formula, symmetry, system, functional, result
orthorhombic Mo2 Si8 Ta1 W1, #35, "(010) surface plane, 7.9 Å slab", revPBE, theoretical energy band gap 0.0 eV
NaLi3Al4O8, C2, -, PBEsol, "relative permittivity εr (electronic contribution, averaged over directions) 2.739; directionally averaged long-wavelength refractive index 1.655"